Computed values

formula	symmetry	functional	photon energy at which the direct absorption coefficient reaches 1 μm⁻¹ [eV]	calculated E_onset − Eg [eV]	photon energy at which the direct absorption coefficient reaches 10 μm⁻¹ [eV]	direct contribution to the absorption coefficient at 589 nm [per μm]	photovoltaic efficiency limit of a 0.5 μm film from direct optical transitions [%]
KNaNb2O6	Pm	r²SCAN shifted to the HSE06 gap	4.33	0.98	4.55	0.00	0.0